Calculated properties

compound & space group & method & result \\
\hline
KNaZnAs2O7 & P21/c & r²SCAN & crystal density 3.51 g/cm³; energy relative to competing phases -1 meV per atom; crystal binding energy relative to isolated atoms 4.12 eV per atom \\
Ag16AuSn7Se16S8 & Pm & r2SCAN+rVV10 & crystal density 5.82 g/cm³; energy relative to competing phases 67 meV per atom; crystal binding energy relative to isolated atoms 3.27 eV per atom; DOS(EF) 0.17 per eV per atom \\
CdAlSbTe & R3m & rev-vdW-DF2 & crystal density 5.02 g/cm³; energy relative to competing phases 12 meV per atom \\
xenotime-type scandium arsenate & - & r2SCAN+rVV10 & crystal density 4.45 g/cm³; energy relative to competing phases -113 meV per atom; crystal binding energy relative to isolated atoms 5.64 eV per atom \\
anti-K2NiF4-type Ca4Sb2O & - & r²SCAN & crystal density 3.90 g/cm³; crystal binding energy relative to isolated atoms 4.18 eV per atom \\
La4Ir2I & R-3m & r2SCAN+D4 & crystal density 7.67 g/cm³; energy relative to competing phases 21 meV per atom; DOS(EF) 0.58 per eV per atom \\
TiTa4N5 & I4/m & r²SCAN & crystal density 13.38 g/cm³; energy relative to competing phases 249 meV per atom; crystal binding energy relative to isolated atoms 7.27 eV per atom; DOS(EF) 0.29 per eV per atom \\
β-ferric molybdate & - & r2SCAN+U & crystal density 3.49 g/cm³; energy relative to competing phases -12 meV per atom \\